Calculations on the (11-20) surface of MnNiF6 (R-3) (9.9 Å film) with GGA-PBEsol yield an electron affinity of 7.92 eV. With HSE06+D3(BJ), we obtain for a nanosheet of Se6 Sn1 V1 Zr1 (Cm, No. 8) (thickness 1 layer) a net magnetization of 0.14 μB per atom. With PBEsol+SOC, we obtain for a substitutional silver impurity at the zinc site in O6 Sr2 Te1 Zn1 (C2/m, No. 12) (1/4 substitution) a total spin magnetic moment of the cell of 0.992 Bohr magnetons, a largest local spin magnetic moment μ_spin of 0.413 Bohr magnetons and a magnitude of the largest atomic orbital magnetic moment of 0.043 Bohr magnetons. With HSE06 hybrid DFT, we obtain for a (110)-oriented surface of O4 Ti1 V1 (Pmma, No. 51) (5.3-Å-thick slab) a net magnetization of 0.17 μB per atom. With r2SCAN+rVV10, we obtain for a (001)-oriented surface of Cu1 Ni2 (C2/c, No. 15) (6.1-Å-thick slab) (remark: doubtful: it includes the strain energy of another functional's geometry) a surface energy γ of 2.16 J/m^2. Calculations on a neutral gallium vacancy in Ga1 Ge1 Sn1 Y2 (P21/m, No. 11) (cell size N_atoms = 30) with GGA-PBEsol yield a mean outward NN displacement Δr around the defect of -0.015 Å and a maximum host-atom displacement of 0.213 Å. With r2SCAN meta-GGA, we obtain for a substitutional silver impurity at the aluminum site in 211 MAX phase vanadium aluminum carbide (1/8 substitution) a length of lattice vector a of 2.891 Å, a lattice parameter c of 13.21 Å, an average bond length at the dopant site (12 nearest neighbors) of 2.838 Å and a relative change in mean atomic volume of 1.217 %. Calculations on a (11-20)-oriented surface of Al6 Co1 Cu3 (P3m1, No. 156) (6.1-Å-thick slab) with r2SCAN meta-GGA yield a calculated band-gap energy of 0.00 eV. Calculations on Cd2 Mg1 O3 (Cc, No. 9) with HSE06 hybrid DFT yield a length of lattice vector a of 5.976 Å, a unit-cell parameter b of 10.44 Å, a lattice parameter c of 5.941 Å, a crystallographic density D_x of 5.621 g/cm3, an average nearest-neighbor distance of 2.046 Å and an angle β between the conventional lattice vectors a and c of 108.7 deg. Calculations on Ag7Cu2 (R-3) with GGA-PBEsol yield a mean density of states in a window of roughly ±0.2 eV centred on E_F of 0.269 states/eV per atom. Calculations on HfFeNiSi2 (I-4m2) with GGA-PBEsol yield a lowest optical phonon frequency at Γ (imaginary shown as negative) of 138.2 cm⁻¹. Calculations on Sr2UCu2S5 (C2/m) with GGA-PBEsol yield a formation energy of -1.41 eV/atom. With r2SCAN meta-GGA, we obtain for the (100) surface of Hg5Se3Te2 (Imm2) (8.9 Å film) an average nearest-neighbor distance of 2.642 Å, a distance between the top and bottom atomic planes of the slab of 7.599 Å and a shortest interatomic distance of 2.590 Å. Calculations on a substitutional silicon impurity at the nitrogen site (site 3 of 7) in Ga2 In2 N7 Sc3 (R3m, No. 160) (4.76% Si doping) with MS0 yield a total spin magnetic moment of the cell of 0.920 Bohr magnetons and a largest local spin magnetic moment μ_spin of 0.153 Bohr magnetons. Calculations on a neutral phosphorus-on-gallium antisite defect (site 4 of 4) in As1 Ga6 In2 P7 (Cm, No. 8) (cell size N_atoms = 32) with DFT-LDA yield a calculated electronic gap between occupied and empty levels of 0.000 eV. Calculations on a (100)-oriented surface of Ni5 Pd4 (I4/mmm, No. 139) (7.8-Å-thick slab) with PBEsol+DMFT yield a largest long-lived d-shell local moment in the paramagnetic state of 0.820 Bohr magnetons, a largest equal-time local magnetic moment of any d shell of 1.051 Bohr magnetons and a quasiparticle mass enhancement 1/Z of 3.475.